First-principles data

orthorhombic calcium diselenite (space group Pbca), Cl-on-O substitution, site 8c at 0.1 0.52 0.18
functional: r2SCAN with HSE06 band edges
E_ZPL (electron capture, initial charge +1): 2.53 eV
Franck-Condon shift dFC for capture of an electron by a center of charge +1: 1.54 eV
mean phonon energy ħω for electron capture at q = +1: 42 meV
lower bound on the HR factor for electron capture at charge +1: 37.0
classical barrier height Eb for radiationless electron capture at defect charge +1: 0.16 eV
PL peak position for radiative electron capture by the +1 charge state: 0.98 eV

Zn2SnSiAs4 (space group I-4), As vacancy
functional: r2SCAN with HSE06 band edges
remark: further charges may be stable
(0/-) acceptor level above the valence band: 0.88 eV
(0/-) acceptor level below the conduction band: 0.49 eV

(110) tetragonal BiIn₃Te₂ surface (space group I4/mmm), BiIn₃Te₂-terminated, with BiIn₃Te₂ beneath
functional: r2SCAN+rVV10
change in distance of the outermost In atoms from the slab midplane on relaxation: -0.14 Å
change in distance of the outermost Te atoms from the slab midplane on relaxation: 0.10 Å
change in distance of the outermost Bi atoms from the slab midplane on relaxation: 0.09 Å

(101) orthorhombic LaRh₂Sn₄ surface (space group Pnma), Rh-terminated, with Sn, a half-occupied layer of Sn, a half-occupied layer of Sn, Sn, Rh, Rh and Rh beneath
functional: r²SCAN
vacuum work function: 4.22 eV

(100) cubic Ca₆HfO₈ surface (space group Fm3̄m), O-terminated, with Ca₄O₂ beneath, from the bulk band edges
functional: HSE06
valence band maximum below the vacuum level: 5.44 eV

NbₓGd₁₋ₓB₂ (x = 0.75) (space group P6/mmm), statistically disordered mixed crystal
functional: r²SCAN
mean absolute spin magnetic moment within Gd atomic spheres: 6.89 Bohr magnetons

(010) monoclinic zinc germanium nitride surface (space group P2₁/c), ZnGeN₂-terminated, with ZnGeN₂ beneath, from the bulk band edges
functional: HSE06
valence band maximum below the vacuum level: 6.62 eV

(010) monoclinic NaNd₂OsO₆ surface (space group P2₁/c), O-terminated, with O beneath
functional: r²SCAN
change in distance of the outermost O atoms from the slab midplane on relaxation: -0.18 Å

(100) tetragonal Pd₅AgP surface (space group P4/mmm), terminated by a half-occupied layer of Pd₂Ag, with Pd₃P beneath
functional: r²SCAN
vacuum work function: 4.50 eV

monoclinic AlV₃O₉ (space group C2/c), interstitial H
functional: r2SCAN with HSE06 band edges
number of unpaired spins in charge state +1: 0.00
number of unpaired spins in charge state 0: 1

(101̄) monoclinic ordered AuIn₀.₅Ga₀.₅ surface (space group P2₁/m), Au-terminated, with In beneath
functional: r²SCAN
vacuum work function: 4.24 eV

GeSi7 (space group P-43m), In on Ge's site
functional: DD-RSH-CAM
(0/-) acceptor level above the valence band: 0.05 eV
(0/-) acceptor level below the conduction band: 0.89 eV

V2Ru (space group I4/mmm), (101) surface, ending in V over Ru
functional: r²SCAN
change in distance of the outermost V atoms from the slab midplane on relaxation: -0.18 Å

monoclinic Y₂VO₅ (space group C2/c)
functional: r2SCAN+U
energy above hull (E_hull): 68 meV atom⁻¹
density: 4.57 g/cm^3

rhombohedral AcHICl (space group R3m)
functional: r2SCAN+rVV10
distance between the nearest actinium and hydrogen atoms: 2.49 Å
distance between the nearest actinium and chlorine atoms: 3.02 Å
distance between the nearest hydrogen and iodine atoms: 3.35 Å

CuAs2O6 (space group C2/c), (110) surface, ending in O (out of AsO) over As (out of AsO) and 2 O
functional: r²SCAN
calculated Eg,surf: 0.47 eV